DFT results

Calculations on Rb3LiSb4O12 in R3 with r2SCAN meta-GGA yield a V/N of 16.5 Å³/atom.

With DFT (PBE), we obtain for Cu₃KTe₂ in C2/m a total magnetic moment per atom of 0.00 Bohr magnetons per atom.

Calculations on W₂Se₃S in R3m with r2SCAN+rVV10 yield a ΔHf of -0.69 eV per atom.

Calculations on Dion–Jacobson layered perovskite Ta₃Sr₂RbO₁₀ with r2SCAN meta-GGA yield a total magnetic moment per atom of 0.00 Bohr magnetons per atom.